With RPBE//r²SCAN+rVV10, we obtain for the reaction O-Si(NMe2)3* + H2O → O-Si(NMe2)2(OH)* + HNMe2 (co-reactant's ligand exchange; following O-H* + Si(NMe2)4 → O-Si(NMe2)3* + HNMe2; the grafted Si is bonded to one O of the surface) on α-cristobalite SiO$_{2}$(101) with a single-silanol density of 4.9 nm⁻² (slab area 1.63 nm² per cell) (remark: not checked against measurements) an E(pre-reaction complex) − E(surface) − E(gas-phase reactant) of -0.33 eV, a reaction energy after byproduct desorption, relative to the separated reactants of -0.83 eV, an overall reaction energy at the most favourable site found (isolated reactants → isolated products) of -1.08 eV, an energy of reaction with all products still adsorbed, relative to the isolated reactants of -0.72 eV and an E$_{des}$ of the gas-phase product of -0.11 eV.

With HSE06-D3(BJ)//r²SCAN+rVV10 with a ωB97M-V cluster correction, we obtain for the etch step (*Ge)3Ge(OH) + H2O(g) → (*Ge)2Ge(OH)2 + *GeH (H2O breaking the Ge-Ge back bond) on H/Ge(111) at a coverage of one H on every top-layer Ge atom (supercell cross-section 1.25 nm²) (remark: not checked against measurements) an E$_{ads}$ = E(surface + reactant) − E(surface) − E(reactant) of -0.34 eV and a ΔE (separated reactants → product) of 0.66 eV.